We ran HSEsol on a (001) thin film of HfSnO4 (around 10 Å in thickness, indices relative to the ordered structure's axes) and found that its ionization potential (IP) is 7.91 eV. When a neutral P-site vacancy in a sheet of AuPS2 (simulation box of 32 atoms) is calculated with DFT (r2SCAN) (remark: doubtful), the ionization potential (IP) is 5.66 eV. When the (010) surface of In3GaN2As2 (Cm) (3.8 Å film) is calculated with EV93, the ionization potential (IP) is 4.90 eV. We ran mBEEF on a sheet of Bi2OS2 and found that its ionization potential (IP) is 5.73 eV. When Ge5Si (10-11) (P-62m, No. 189) (H-capped slab of thickness 8.8 Å) is calculated with rev-vdW-DF2, the ionization potential (IP) is 4.80 eV. We ran HSE12s on AlN (1 1 0) (P4_2/mnm, No. 136) (9.4 Å thick film) and found that its ionization potential (IP) is 6.46 eV. In the lab, AlN (P63mc) shows an ionisation energy of 9.5 eV (air-exposed epitaxial film, unchanged after sputter and anneal, synchrotron ARUPS). When GaAs (1 0 0) (P4_2/mnm, No. 136) (13.8 Å thick film) is calculated with DFT (LDA), the ionization potential (IP) is 5.09 eV. In the lab, GaAs (F-43m) shows an ionisation energy of 5.54 eV ((100) face, average over various surface reconstructions). We ran hybrid DFT (HSE06) on a (11-20) film of MgCN2 (about 8 Å thick, with Zn for the outermost Mg) and found that its ionization potential (IP) is 6.39 eV. When the (100) surface of Fr2MoOCl5 (I4mm) (14.5 Å film) is calculated with hybrid DFT (HSE06), the ionization potential (IP) is 6.70 eV. When RbNiBr3 (10-10) (P6_3/mmc, No. 194) (12.5 Å thick film) is calculated with DFT (r2SCAN) (remark: not the ground state), the ionization potential (IP) is 5.45 eV. When VN (1 1 0) (I4_1md, No. 109) (7.5 Å thick film) is calculated with DFT (r2SCAN), the ionization potential (IP) is 3.16 eV. We ran DFT-PBEsol on the (001) surface of PdBiTe (P213) (6.6 Å film) and found that its ionization potential (IP) is 4.62 eV. When Cd4ZnS4Se (0 1 0) (Imm2, No. 44) (8.1 Å thick film) is calculated with hybrid DFT (HSE06), the ionization potential (IP) is 6.37 eV. We ran DFT (LDA) on Ti2FePtSb2 (1 1 0) (I-42d, No. 122) (6.4 Å thick film) and found that its ionization potential (IP) is 4.46 eV. When ScSeS (1 0 0) (P-1, No. 2) (7.4 Å thick film) is calculated with AM05, the ionization potential (IP) is 4.27 eV. When Cd2HgSSe2 (11-20) (P3m1, No. 156) (8.5 Å thick film) is calculated with TASK, the ionization potential (IP) is 5.89 eV.